{"compound": "polar orthorhombic (Pca21) ZrO2 with In on 6.25% of the cation sites and compensating vacancies on 1.56% of the O sites", "system": "(001) film at 0% biaxial strain, one quasi-random Zr30In2O63 cell, lowest unconstrained path found for polarization reversal in 32 formula units", "method": "r2SCAN+rVV10", "remark": "not checked against measurements; its saddle is one of uniform reversal", "switching barrier [meV per formula unit]": 30.7}
{"compound": "polar orthorhombic (Pca21) ZrO2 with Y on 6.25% of the cation sites and Nb on 6.25% of the cation sites", "system": "(001) film, equibiaxial strain +2%, one SQS realization (Zr28Y2Nb2O64), lowest unconstrained path found for polarization switching in 32 f.u.", "method": "r2SCAN+rVV10", "remark": "not checked against measurements; the path passes a structure below both polar states; its saddle is one of uniform reversal", "switching barrier [meV per formula unit]": 11.5}
{"compound": "barium-doped Hf0.5Zr0.5O2 in the polar Pca2_1 phase, Ba on 3.12% of cation sites with compensating V_O on 1.56% of O sites", "system": "(001) film, +2% biaxial strain, Zr16Hf15BaO63 SQS cell, homogeneous polarization switching via Pbcm with O crossing the cation planes", "method": "HSE06 on r2SCAN+rVV10 geometries", "remark": "not checked against measurements", "switching barrier [meV per formula unit]": 186.0}
{"compound": "magnesium-doped Hf0.75Zr0.25O2 in the polar Pca2_1 phase, Mg on 3.12% of cation sites with compensating V_O on 1.56% of O sites", "system": "cell relaxed to zero stress, single Hf23Zr8MgO63 SQS, all units switched together through Pbcm, oxygen penetrating the cation planes", "method": "r2SCAN", "remark": "not checked against measurements", "switching barrier [meV per formula unit]": 160.9, "energy of the reversed state relative to the start, with the dopants left in place [meV per formula unit]": -2.3, "spontaneous polarization (half the charge switched along c) [μC/cm²]": 67.6}
{"compound": "gadolinium-doped HfO2 in the polar Pca2_1 phase, Gd on 12.5% of cation sites with compensating V_O on 3.12% of O sites", "system": "ε = -2% (biaxial), (111) film, Hf28Gd4O62 SQS supercell, uniform P reversal, spacer and polar layers trading places", "method": "HSE06 on r2SCAN+rVV10 geometries", "remark": "not checked against measurements; includes an atom's hop to another site", "switching barrier [meV per formula unit]": 57.7}
{"compound": "wurtzite ZnO with 25% Ca on the cation sublattice", "system": "(0001) film, equibiaxial strain -3%, one SQS realization (Zn36Ca12O48), lowest unconstrained path found for polarization switching in 48 f.u.", "method": "HSE06 on r2SCAN+rVV10 geometries", "remark": "not checked against measurements", "switching barrier [meV per formula unit]": 46.0}
{"compound": "polar orthorhombic (Pca21) HfO2 with Sr on 6.25% of the cation sites and Nb on 12.5% of the cation sites", "system": "cell relaxed to zero stress, single Hf26Nb4Sr2O64 SQS, all units switched together through Pbcm, oxygen penetrating the cation planes", "method": "HSE06 on r2SCAN+rVV10 geometries", "remark": "not checked against measurements", "switching barrier [meV per formula unit]": 176.2}
{"compound": "magnesium-doped Hf0.75Zr0.25O2 in the polar Pca2_1 phase, Mg on 6.25% of cation sites with compensating V_O on 3.12% of O sites", "system": "stress-free, one Hf23Zr7Mg2O62 SQS, homogeneous ferroelectric reversal along the tetragonal-mediated path", "method": "PBEsol", "remark": "not checked against measurements", "switching barrier [meV per formula unit]": 37.5, "energy of the reversed state relative to the start, with the dopants left in place [meV per formula unit]": 3.1, "spontaneous polarization (half the charge switched along c) [μC/cm²]": 47.0}
{"compound": "Mg/Si co-substituted wurtzite AlN with cation-site fractions of 8.33% Mg and 8.33% Si", "system": "uniform switching path through layered-hexagonal, (0001) film, ε_biax = 0%, one quasirandom Al40Mg4Si4N48 cell", "method": "r2SCAN", "remark": "not checked against measurements", "switching barrier [meV per formula unit]": 426.4, "energy of the reversed state relative to the start, with the dopants left in place [meV per formula unit]": 2.1, "spontaneous polarization (half the charge switched along c) [μC/cm²]": 135.0}
{"compound": "strontium-doped Hf0.5Zr0.5O2 in the polar Pca2_1 phase, Sr on 3.12% of cation sites with compensating V_O on 1.56% of O sites", "system": "(111)-oriented film at -3% epitaxial strain, biaxial, one Zr16Hf15SrO63 special quasirandom structure, uniform switching through the t-phase", "method": "HSE06 on r2SCAN+rVV10 geometries", "remark": "not checked against measurements; the tetragonal structure is distorted", "switching barrier [meV per formula unit]": 38.1}
{"compound": "beryllium-doped ZrO2 in the polar Pca2_1 phase, Be on 3.12% of cation sites with compensating V_O on 1.56% of O sites", "system": "(111) film, equibiaxial strain 0%, one SQS realization (Zr31BeO63), lowest unconstrained path found for polarization switching in 32 f.u.", "method": "LDA", "remark": "not checked against measurements", "switching barrier [meV per formula unit]": 16.1}
{"compound": "Mg/Ge co-substituted wurtzite GaN with cation-site fractions of 12.5% Mg and 12.5% Ge", "system": "zero pressure, single Ga36Mg6Ge6N48 SQS realization, uniform (no nucleation or domain walls) switching through the layered hexagonal structure", "method": "r2SCAN+rVV10", "remark": "not checked against measurements", "switching barrier [meV per formula unit]": 414.3, "energy of the reversed state relative to the start, with the dopants left in place [meV per formula unit]": 0.0, "spontaneous polarization (half the charge switched along c) [μC/cm²]": 132.6}